Calculated properties

Co₅MnPt₄ (C2) / r2SCAN / rigidity modulus 85 GPa / elastic modulus 225 GPa
Fr₂O₉Si₄ (P6₃/m) / r2SCAN / rigidity modulus 76 GPa / elastic modulus 182 GPa
La3Sc2Ga3O12 (Ia-3d) / r2SCAN / rigidity modulus 75 GPa / elastic modulus 192 GPa
OZn (Cmmm) / r2SCAN / rigidity modulus 45 GPa / elastic modulus 124 GPa; vs experimental value: OZn (P63mc): Young's modulus = 129 GPa (approximate, value used for microwire); OZn (zincite, P63mc): shear modulus = 46.8 GPa (298 K, isotropic average)